Task: estimate the r2SCAN+U result for Na3Dy4Cu24NiO32 in R-3.
Answer: atomic volume 10.6 A^3/atom

Task: estimate the DFT (r2SCAN) result for Hf12N13 in I4/m.
Answer: atomic volume 11.9 A^3/atom